Simulation summary

compound  system  method  remark  result
cluster of 2 rhenium atoms on the molybdenum (110) surface with half a monolayer of oxygen ordered (2×1) in threefold hollow sites  putative global minimum, including any reaction with the surface  r²SCAN+rVV10  it reacts with the surface, and a lower structure may well be missing  shortest Re-Re distance in the cluster 2.73 Å; d_min(O_surf) 1.79 Å; cluster net charge from Bader analysis 1.17 e; total Hirshfeld spin moment of the cluster 0.0 μB; metal–support adhesion energy of the whole cluster, with the free cluster held in its adsorbed shape (positive if bound) 10.50 eV
a 5-atom Re cluster on bare NiAl(110)  lowest heaped or upright form  r²SCAN+rVV10  the program warned about an electronic state  shortest Re-Re distance in the cluster 2.42 Å; d_min(Ni_surf) 2.41 Å; cluster net charge from Bader analysis -1.82 e; total Hirshfeld spin moment of the cluster 0.2 μB; metal–support adhesion energy of the whole cluster, with the free cluster held in its adsorbed shape (positive if bound) 12.52 eV
3-atom Re cluster on CH3-terminated Si(111), with one CH3 per top-layer Si atom  most stable horizontal arrangement  r²SCAN+rVV10  the flat form may be barely stable, or a saddle  shortest Re-Re distance in the cluster 2.15 Å; d_min(H_surf) 3.19 Å; cluster net charge from Bader analysis 0.06 e; total Hirshfeld spin moment of the cluster 1.2 μB; metal–support adhesion energy of the whole cluster, with the free cluster held in its adsorbed shape (positive if bound) 0.44 eV